First-principles data

ordered Hf₀.₅Zr₀.₅O₂ [#7], tungsten-vacancy pair (WHf–VO), polar orthorhombic phase, Hf and Zr in alternate (001) planes, charge 0, spin 1, on the O site with 2 Hf and 2 Zr at a mean 2.19 Å, about C1 symmetry, nucleus: O with 1 Hf at 2.14 Å, 2 Zr at 2.15 to 2.21 Å and 1 W at 2.17 Å, 2.17 Å from the atom with the most spin / r2SCAN on HSE06 geometries (remark: in a test radical the isotropic part was over 25% off the all-electron value) / ¹⁷O Fermi contact term -0.25 MHz / anisotropic part b of the ¹⁷O hyperfine interaction (A∥ = a_iso + 2b) 1.56 MHz
bare Ni(111), reaction N2H4 → NH2* + NH2* (dissociative adsorption), 0.83 nm² cell / RPBE//r2SCAN+rVV10 (remark: not checked against measurements) / ΔE_ads before reaction (negative if bound) -0.34 eV / reaction energy ΔE, separated reactants → product -1.66 eV